First-principles data

1. InGaZnO4 in the amorphous phase, Zn atom (with a share of the trapped electrons; neighbours O at 1.96 and 2.00 Å; nearest metal Ga at 2.49 Å; 1.65 Å from the defect) at an O vacancy (charge 0; the missing O was bonded to 2 Ga and 2 Zn; nearest metals Ga at 1.4 Å, Zn at 1.6 Å, Zn at 2.3 Å, Ga at 2.4 Å and Zn at 3.5 Å): r²SCAN (remark: not checked against measurements; a learned potential made the glass; with the core hole its sign may differ) initial-state Zn 1s core-level binding energy shift relative to the Zn average in the defect-free film 0.91 eV, ΔE_B(Zn 1s, initial state) with respect to the same site in the defect-free cell 0.87 eV